Simulation summary

Compound	Space group	System	Theory	Result
CsInO2	P41212	-	r2SCAN+rVV10	volume 21.0 Å³/atom
chalcopyrite MnGeAs2	-	-	HSE06	computed min. direct gap 1.99 eV
GaAl3As4	P63mc	-	HSE06 with spin-orbit coupling where it matters, at 300 K	electron density-of-states effective mass (HSE06) 0.50 m_0
Cs2MgCl4	No. 62	-	r²SCAN	magnetization M 0.00 Bohr magnetons per atom
LaScPd2Bi2	R3m	temperature: 300, bands: hse06, doping: 20	r2SCAN's bands fitted to HSE06's (with spin-orbit coupling)	signed HSE06+SOC energy gap of the underlying bands (negative = overlap) 0.17 eV
NbMo2Ge2	No. 127	-	r²SCAN	magnetization M 0.00 Bohr magnetons per atom
CsRbGa2O4	No. 61	-	r2SCAN+rVV10	volume 16.8 Å³/atom
LiBaIrF6	F-43m	-	HSE06	computed energy gap 4.62 eV